According to r²SCAN, IrAu₂Zn₆ intermetallic (C2/m) has a mean bond length at the Au site for 12-fold coordination of 2.791 Å.
At the GGA-PBEsol level, MnPd₃Au₂Ni₆ intermetallic (Pmm2) shows a mean bond length at the Au site for 12-fold coordination of 2.676 Å.